Calculated properties

A substitutional niobium impurity at the titanium site (15-fold site) in Ti₃Pt₂Si₃ in Cmcm (1-in-18 replacement) was studied in hybrid DFT (HSE06), where its ΔE_sub equals 0.2 eV.
Within DFT (PBEsol), a (110) thin film of Ba₄Mg₅Y (around 12 Å in thickness, indices relative to the ordered structure's axes, outermost Ba exchanged for Ca) is found to have a theoretical bandgap energy of 0.0 eV.
A neutral gallium-on-bismuth antisite in BiGaO₃ in Pnma (40 atoms/cell) was studied in DD-PBE0+SOC, where its theoretical widest DOS gap near the Fermi level EF equals 3.325 eV and its theoretical electronic gap between occupied and empty levels equals 3.325 eV.
A (10-10) thin film of Hf₃RhCo₂Al₃ (around 12 Å in thickness, indices relative to the ordered structure's axes, outermost Hf exchanged for Ti) was studied in OFR2, where its work function Φ equals 4.0 eV.